PBEsol+D3 run on LiSrSb in P6̄m2, no. 187 (remark: doubtful: the gap is so narrow that the bands may be inverted) finished: conduction-band effective mass = 0.61 m_0
PBEsol run on FrAu₂CuSe₂ in C2/m, no. 12 finished: conduction-band effective mass = 0.32 m_0
HSE06 run on Pb2Hg4Se3S3 in P1 (remark: doubtful: it relaxed to a cell whose proportions differ from the given one's by over 8%) finished: conduction-band effective mass = 0.82 m_0
r2SCAN+rVV10 run on Sn₂Ge₂SeS₂Te in Pm, no. 6 finished: conduction-band effective mass = 0.55 m_0
rMGGAC run on BaZnSi₂N₄ in I4̄, no. 82 finished: conduction-band effective mass = 0.34 m_0
rSCAN run on sodium metaborate (NaBO₂) in I4̄2d, no. 122 finished: conduction-band effective mass = 0.55 m_0
r2SCAN run on Ba₃SrHf₂Se₈ in C2, no. 5 finished: conduction-band effective mass = 2.12 m_0
PBEsol run on Ga₂Al₅As₅P₂ in R3m, no. 160 finished: conduction-band effective mass = 0.20 m_0
SCAN+rVV10 run on silver metaborate (AgBO₂) in I4̄2d, no. 122 finished: conduction-band effective mass = 0.48 m_0
r2SCAN+rVV10 run on MgGa₂SnN₄ in I4̄2m, no. 121 finished: conduction-band effective mass = 0.16 m_0
PBEsol run on Cd₃WN₄ in I4̄2m, no. 121 finished: conduction-band effective mass = 0.69 m_0
r2SCAN+D4 run on Cs3RbAs4H4 in P1 finished: conduction-band effective mass = 0.46 m_0
PBEsol run on Mg2Zn3Se4Te in Imm2 finished: conduction-band effective mass = 0.13 m_0
PBEsol run on GaB₄As₅ in Cm, no. 8 finished: conduction-band effective mass = 0.29 m_0
MS0 run on FrRb2Ag3As2 in R-3m finished: conduction-band effective mass = 0.32 m_0
r2SCAN+D4 run on RbCaSbI₆ in P312, no. 149 finished: conduction-band effective mass = 1.00 m_0